DFT results

formula & symmetry & case & method & remark & isotropic ¹⁷O hyperfine coupling a [MHz] & axial ¹⁷O hyperfine coupling b (A∥ = a + 2b) [MHz] & quadrupole coupling eQVzz/h of ¹⁷O [MHz] & net spin on the atom (in its Voronoi cell) [electrons] \\
\hline
monoclinic ZrO2 & P21/c & Si on Zr's site next to Ta on Zr's site, charge 0, spin 1/2, about C1 symmetry, nucleus: O with 1 Si at 1.66 Å and 2 Zr at 2.14 to 2.20 Å, 1.66 Å from the atom with the most spin & PBEsol on HSE06 geometries & this charge is never the stable one & -62.2 & -8.04 & -3.15 & 0.053 \\